First-principles data

A substitutional bromine impurity at the oxygen site in A-lanthana (on the 1a site with 6 La + 6 O neighbours at a mean 2.94 Å) was studied in DD-RSH-CAM (remark: a further charge may be stable; this method missed its lab check), where its lowest stable charge equals 0.00 e.